First-principles data

We ran PET-OMat-S (machine-learned potential) on the Ta2GaC MAX phase (11-20) surface (6.2 Å thick film) and found that its E_surf is 2.46 J/m².